the cesium protactinium arsenide CsPaAs<sub>2</sub> in #166 was studied in r2SCAN+rVV10, where its barycentre of the filled part of the As 4s band referenced to the valence band edge E<sub>v</sub> equals -9.21 eV, its As 4p PDOS per atom integrated over occupied states equals 3.7 and its barycentre of the filled part of the As 4p band referenced to the valence band edge E<sub>v</sub> equals -1.20 eV.
Within r2SCAN+rVV10, MgSb2Te4 in R-3m is found to have a barycentre of the filled part of the Te 5p band referenced to the valence band edge E<sub>v</sub> of -2.82 eV.